Computed values

Q: What does r2SCAN+rVV10 give for CsNiPu2Se4 [Cmcm, #63]?
A: The magnetic moment is 1.12 μ_B/atom.

Task: estimate the r2SCAN meta-GGA result for Sc5In [Amm2, #38].
Answer: magnetic moment 0.00 μ_B/atom

Q: What does r2SCAN+rVV10 give for Na2Cu2PuTe4 [C2/m, #12]?
A: The magnetic moment is 0.00 μ_B/atom.

Q: What does r2SCAN+U+rVV10 give for RbCu2MnCl8 [P-1, #2]?
A: The magnetic moment is 0.00 μ_B/atom.

Task: estimate the r2SCAN+U+rVV10 result for alpha-CoI2.
Answer: magnetic moment 0.00 μ_B/atom

Q: What does r2SCAN+rVV10 give for Na2UPu2S6 [C2/m]?
A: The magnetic moment is 1.09 μ_B/atom.

Task: estimate the r2SCAN meta-GGA result for WCrB2 [I-4m2, #119].
Answer: magnetic moment 0.00 μ_B/atom

Task: estimate the r2SCAN meta-GGA result for AgCr2S4 [P2/m, #10].
Answer: magnetic moment 0.73 μ_B/atom

Task: estimate the r2SCAN meta-GGA result for Sr2GaZrS5 [Cmc21].
Answer: magnetic moment 0.00 μ_B/atom

Q: What does r2SCAN meta-GGA give for Sc4CoGa [C2/c, #15]?
A: The magnetic moment is 0.00 μ_B/atom.

Q: What does r2SCAN+rVV10 give for YTc2O8 [P-3m1, #164]?
A: The magnetic moment is 0.09 μ_B/atom.

Task: estimate the r2SCAN+U result for Li4V3(CO3)6 [P-1].
Answer: magnetic moment 0.23 μ_B/atom

Task: estimate the r2SCAN meta-GGA result for Fe2As3S [Pm, #6].
Answer: magnetic moment 0.03 μ_B/atom

Q: What does r2SCAN meta-GGA give for Hf6CrBi2 [P-62m, #189]?
A: The magnetic moment is 0.28 μ_B/atom.

Task: estimate the r2SCAN+U result for Sr2La2MgMnO8 [C2/m].
Answer: magnetic moment 0.00 μ_B/atom

Task: estimate the r2SCAN+U result for SrTiF5 [C2/c, #15].
Answer: magnetic moment 0.00 μ_B/atom

Task: estimate the r2SCAN meta-GGA result for Ti2CoNi5 [Pbam, #55].
Answer: magnetic moment 0.09 μ_B/atom

Q: What does r2SCAN+U+rVV10 give for C6H10BaNiO11 [Cc]?
A: The magnetic moment is 0.07 μ_B/atom.

Task: estimate the r2SCAN meta-GGA result for Ni2IrZn [Cmmm, #65].
Answer: magnetic moment 0.00 μ_B/atom

Q: What does r2SCAN meta-GGA give for VFe9Al2 [P4/mmm, #123]?
A: The magnetic moment is 1.61 μ_B/atom.

Task: estimate the r2SCAN meta-GGA result for ScFe4Ga [F-43m, #216].
Answer: magnetic moment 1.48 μ_B/atom

Task: estimate the r2SCAN+U result for AlW3O8 [P-1].
Answer: magnetic moment 0.00 μ_B/atom

Task: estimate the r2SCAN meta-GGA result for TaFe2B2 [P21/m, #11].
Answer: magnetic moment 0.15 μ_B/atom

Q: What does r2SCAN meta-GGA give for VNi2Pt2 [C2/m]?
A: The magnetic moment is 0.16 μ_B/atom.